First-principles data

three-N-backbonded Si dangling bond plus SH near the interface between Si3N4 and the polar faces of GaN, 5.1 Å deep in a-Si3N4 on N-face GaN (000-1), interface 2 by r²SCAN (remark: one site in one model; a metastable level in HSE06; a lower structure may be missing; the defect moves or rebonds away from this site; the carrier is trapped on other atoms nearby; the same calculation in HSE06 missed its lab check) => defect transition level (+1/0) above E_V of GaN 0.59 eV
Ga-site vacancy close to the HfO2/GaN(0001) interface, 6.1 Å deep in GaN from interface 1, the Ga-polar (0001) face of GaN in contact with HfO2, 4-fold N coordinated by HSE06 (remark: one site in one model; a metastable level; not converged with the cell's size; this method missed its lab check) => defect transition level (-2/-3) above E_V of GaN 1.71 eV, CTL (-2/-3) depth below the GaN CBM 1.50 eV, (-2/-3) charge transition level above the VBM of amorphous HfO2 2.83 eV, trap level (-2/-3) below E_C of a-HfO2 2.73 eV